Computed values

Crystal & Space group & Functional & Formation enthalpy [eV/atom] \\
\hline
Na4CeY3S8 & R-3m & r²SCAN & -2.13 \\
FrKCl$_2$O$_8$ & R$\bar{3}$m & r²SCAN & -0.73 \\
NpCe$_3$Sr$_3$N$_8$ & R$\bar{3}$m & r²SCAN & -1.39 \\
Li3Ba6I14 & P3 & r²SCAN+rVV10 & -1.85 \\
ZrAgBaF$_7$ & Pnma & r²SCAN & -3.58 \\
Zn$_4$CuFe$_4$ & I4/mmm & r²SCAN & -0.02 \\
HfNbBi & C2/m & r²SCAN & -0.10 \\
Cu$_2$ScKP$_2$ & P$\bar{3}$m1 & r²SCAN & -0.80 \\